Simulation summary

When the gas-phase reaction Ga(OMe)3 + H2O → Ga(OH)(OMe)2 + MeOH is calculated with transition-state theory on ωB97M(2)//PBE0-D3(BJ) (remark: not checked against measurements; the saddle lies below the separated products; the reactants first form a complex; the barrier from the reactants' complex may be much higher), the log10 of the effective first-order rate constant in s⁻¹ for 100 Pa of coreactant at 200 °C is 5.6, the log10 of the effective first-order rate constant in s⁻¹ for 100 Pa of coreactant at 300 °C is 5.1 and the log10 of the effective first-order rate constant in s⁻¹ for 100 Pa of coreactant at 400 °C is 4.7. When the gas-phase dissociative electron attachment e⁻ + PtCp(OH) → Pt(OH) + Cp⁻ is calculated with B2GP-PLYP-D3(BJ)//ωB97X-D3(BJ) (remark: not checked against measurements), the reaction threshold energy from thermochemistry at 0 K is 1.90 eV.